DFT results

ZnInSnN$_{3}$ in Cm / r2SCAN meta-GGA / calculated band gap: 0.0 eV
LuPaO4 in C2/m / HSE06 hybrid DFT / calculated band gap: 4.5 eV
Mn3Ni2PtSb3 in P3m1 / r2SCAN meta-GGA / calculated band gap: 0.0 eV
La3Cu3As4 in C2/m / r2SCAN meta-GGA / calculated band gap: 0.0 eV
spinel MgIn$_{2}$O$_{4}$ / DFT (PBE) / calculated band gap: 1.9 eV
Ac$_{2}$MoH$_{6}$ in Fm-3m / HSE06 hybrid DFT / calculated band gap: 0.6 eV
NpRh2Sb2 in I4/mmm / DFT (PBE) / calculated band gap: 0.0 eV
FeTa2O6 in Immm / DFT (PBE) / calculated band gap: 0.4 eV